Formula, Symmetry, Case, Method, Remark, Substitution energy [eV]
orthorhombic Si13 Sn1, "Imm2, No. 44", "B dopant on a Si site (site 1 of 7), 1-in-26 replacement", LDA, doubtful: it includes the strain energy of another functional's geometry, 0.79
half-Heusler VRuSb, -, "Ir dopant on a Ru site, 1-in-8 replacement", PBEsol, -, -0.24
powellite (calcium molybdate), -, "Cr dopant on a Ca site, 1-in-4 replacement", PBEsol, -, 5.54
tetragonal Al1 Ba1 Mg1 Pt2, "I-4m2, No. 119", "Pd dopant on a Pt site, 1-in-10 replacement", WC, doubtful: it includes the strain energy of another functional's geometry, 0.48
tetragonal Se5 Sr4 Y1, "I4/m, No. 87", "Zr dopant on a Sr site, 1-in-16 replacement", r2SCAN, -, 2.85
monoclinic hafnium trisulfide (HfS3), "P2_1/m, No. 11", "Al dopant on a S site (site 2 of 3), 1-in-24 replacement", optB88-vdW, doubtful: it includes the strain energy of another functional's geometry, 0.26
monoclinic Mo1 S1 Se9 Ta4, "Cm, No. 8", "Bi dopant on a Se site (site 9 of 9), 1-in-27 replacement", rVV10, -, 1.96
B1 gallium nitride, -, "Pt dopant on a Ga site, 1-in-27 replacement", MS0, doubtful: it includes the strain energy of another functional's geometry, 2.92